[r2SCAN meta-GGA] K4RuO5 (C2): bulk modulus = 31 GPa
[r2SCAN meta-GGA] L-FMg2N: bulk modulus = 113 GPa
[r2SCAN meta-GGA] orthorhombic InS3Y (Pnma, No. 62): bulk modulus = 72 GPa
[r2SCAN meta-GGA] rhombohedral Al4Co5Fe (R-3m, No. 166): bulk modulus = 186 GPa
[r2SCAN meta-GGA] cubic antiperovskite OPbSr3: bulk modulus = 47 GPa
[r²SCAN+U+rVV10] PbCuAsO4 (P2/c): bulk modulus = 48 GPa
[r2SCAN meta-GGA] hexagonal BaSnZn (P6_3/mmc, No. 194): bulk modulus = 40 GPa
[r²SCAN+rVV10] triclinic As2CsTe4 (P-1, No. 2): bulk modulus = 16 GPa
[r2SCAN meta-GGA] cubic S4Tl3V (I-43m, No. 217): bulk modulus = 26 GPa
[r2SCAN meta-GGA] rhombohedral C3N6Sc2 (R-3c, No. 167): bulk modulus = 88 GPa
[r2SCAN meta-GGA] Cu2ZnSiTe2Se2 (P1): bulk modulus = 63 GPa
[r2SCAN meta-GGA] monoclinic AsPd2Se (P2_1/c, No. 14): bulk modulus = 101 GPa
[r2SCAN meta-GGA] Sc4Ge3O12 (P-1): bulk modulus = 206 GPa
[r2SCAN meta-GGA] rhombohedral TaW4 (R-3m, No. 166): bulk modulus = 297 GPa
[r2SCAN meta-GGA] tetragonal Ge3Sr5 (I4/mcm, No. 140): bulk modulus = 32 GPa
[r2SCAN meta-GGA] hexagonal NZnZr2 (P6_3/mmc, No. 194): bulk modulus = 137 GPa
[r²SCAN+U] wurtzite CoO (P6_3mc, No. 186): bulk modulus = 144 GPa; vs measured: CoO (Fm-3m): bulk modulus 190.5 GPa (298 K)
[r²SCAN+D4] orthorhombic P4S3 (Pnma, No. 62): bulk modulus = 9 GPa; vs measured: P4S3 (α, Pnma): bulk modulus 5.9 GPa (298 K, isothermal)
[r2SCAN meta-GGA] triclinic Na7O26Ti13 (P-1, No. 2): bulk modulus = 94 GPa
[r2SCAN meta-GGA] Ca2Ru5Ga9 (I4/mmm): bulk modulus = 136 GPa
[r²SCAN+rVV10] tetragonal AlCu2InSe4 (I-4, No. 82): bulk modulus = 69 GPa
[r2SCAN meta-GGA] orthorhombic In3PTe3 (Pmn2_1, No. 31): bulk modulus = 31 GPa
[r2SCAN meta-GGA] α-LiNOSi: bulk modulus = 112 GPa
[r²SCAN+rVV10] CuIn2AsTe2 (Imm2): bulk modulus = 51 GPa